First-principles data

When CrVSe3 (R-3) is calculated with DFT-r2SCAN, the magnetic moment is 1.00 μB per atom.
When HgCdF5 (C2/c) is calculated with DFT-r2SCAN, the magnetic moment is 0.00 μB per atom.
We ran DFT-r2SCAN on In$_{2}$ScY (No. 123) and found that its magnetic moment is 0.00 μB per atom.
When CoHf$_{2}$ (No. 62) is calculated with DFT-r2SCAN, the magnetic moment is 0.00 μB per atom.